HSE06-D3(BJ)//r2SCAN+rVV10 gives the reaction O-H* + HfCl4 → O-HfCl3* + HCl at a full inhibitor layer of (dimethylamino)dimethyl(3,3,3-trifluoropropyl)silane (bound by SiMe2(C2H4CF3)(NMe2) + H* → SiC5H10F3* + C2H7N; 2.1 per nm²), less one molecule per cell, on amorphous SiO$_{2}$ surface bearing 4.1 OH groups per nm² (1.45 nm² cell) (remark: not checked against measurements; one patch of a glass that a learned potential made; the slab has a lower form) a transition-state energy relative to the separated reactants of -0.37 eV, an activation energy E$_{a}$ referenced to the adsorbed state of 0.62 eV, a change in transition-state energy due to the inhibitor (inhibited − uninhibited, most favorable site on each) of 0.36 eV, a reaction energy before product desorption, relative to the separated reactants of -0.75 eV and a net reaction energy with reactants and products at infinite separation of -0.35 eV. optB88-vdW//r2SCAN+rVV10 predicts that the reaction Ru(tmm)(CO)3 → C7H5O3Ru* + H* (by C-H scission; Ru(tmm)(CO)3 = tricarbonyl(trimethylenemethane)ruthenium) at a full inhibitor layer of (dimethylamino)trimethylsilane (bound by SiMe3(NMe2) → SiC5H14N* + ½ H2; 2.0 per nm²), less one molecule per cell, on clean Rh(111) (0.99 nm² cell) (remark: not checked against measurements; its electronic state is in doubt; r2SCAN+rVV10's magnetism here may be an artefact) has a transition-state energy relative to the separated reactants of -2.24 eV, a change in transition-state energy due to the inhibitor (inhibited − uninhibited, most favorable site on each) of 0.41 eV and a reaction energy before product desorption, relative to the separated reactants of -2.83 eV. RPBE//r2SCAN+rVV10 predicts that the reaction MoOCl4 → MoCl4* + O* on clean Ru(0001) (1.01 nm² cell) (remark: r2SCAN+rVV10 missed its lab check on barriers; a higher saddle may lie on the way; a lower path may exist) has a transition-state energy relative to the separated reactants of -1.73 eV and a largest E$_{a}$ from a path minimum of 0.16 eV. r2SCAN+rVV10 gives the reaction [C4H9S]* + ZrCl4 → Cl* + [C4H9S]ZrCl3 at a full inhibitor layer of butanethiol (bound by BuSH + OH* → C4H9S* + H2O; 3.3 per nm²), less one molecule per cell, on amorphous HfO$_{2}$ surface bearing 6.7 OH groups per nm² (1.19 nm² cell) (remark: not checked against measurements; from a constrained structure, not a true saddle; one patch of a glass that a learned potential made) a transition-state energy relative to the separated reactants of -1.21 eV and an activation energy E$_{a}$ referenced to the adsorbed state of 0.49 eV. optB88-vdW//r2SCAN+rVV10 predicts that the reaction HfCl4 → HfCl3* + Cl* at a full inhibitor layer of butanethiol (bound by BuSH → C4H9S* + ½ H2; 6.5 per nm²) on pristine (110) surface of NiAl (0.92 nm² cell) (remark: not checked against measurements; an inhibitor lifts off the surface, over an unknown barrier; from a constrained structure, not a true saddle; includes a rearrangement of the surface; its electronic state is in doubt; the inhibitors move aside, over an unknown barrier) has a transition-state energy relative to the separated reactants of 2.52 eV, an activation energy E$_{a}$ referenced to the adsorbed state of 2.98 eV and a change in transition-state energy due to the inhibitor (inhibited − uninhibited, most favorable site on each) of 3.51 eV. HSE06-D3(BJ)//r2SCAN+rVV10 predicts that the reaction MoO2Cl2 → MoO2Cl* + Cl* at a full inhibitor layer of butanethiol (bound by BuSH + OH* → C4H9S* + H2O; 5.8 per nm²), less one molecule per cell, on hydroxylated (0001) surface of hexagonal La$_{2}$O$_{3}$ with 10.0 OH groups per nm² (1.20 nm² cell) (remark: not checked against measurements; the slab has a lower form; the surface has many forms, and lower ones may exist; the top may be a constrained point on the way into the layer; the top of the way in, as none of the reaction's own was located) has a transition-state energy relative to the separated reactants of -0.52 eV and a change in transition-state energy due to the inhibitor (inhibited − uninhibited, most favorable site on each) of 2.71 eV. optB88-vdW//r2SCAN+rVV10 predicts that the reaction HfCl4 → HfCl3* + Cl* at a full inhibitor layer of 3-hexyne (bound by hexyne → C6H10*; 0.6 per nm²) on model ruthenium native oxide, disordered RuO$_{2}$ on Ru(0001), OH density 3.8 per nm² (1.57 nm² cell) (remark: not checked against measurements; its electronic state is in doubt; one patch of a glass that a learned potential made) has a transition-state energy relative to the separated reactants of -2.09 eV, an activation energy E$_{a}$ referenced to the adsorbed state of 0.30 eV, a change in transition-state energy due to the inhibitor (inhibited − uninhibited, most favorable site on each) of -0.23 eV and a reaction energy before product desorption, relative to the separated reactants of -2.10 eV. ωB97M-V//r2SCAN+rVV10 gives the reaction N-H* + Ru(EtCp)2 → N-Ru(EtCp)* + EtCpH (Ru(EtCp)2 = bis(ethylcyclopentadienyl)ruthenium) on amorphous Si$_{3}$N$_{4}$ with F and NH surface densities of 4.3 and 4.3 nm⁻², respectively (1.16 nm² cell) (remark: r2SCAN+rVV10 missed its lab check on barriers; its edge-sharing tetrahedra may be unusually reactive; one patch of a glass that a learned potential made; the slab has a lower form) a transition-state energy relative to the separated reactants of 1.92 eV.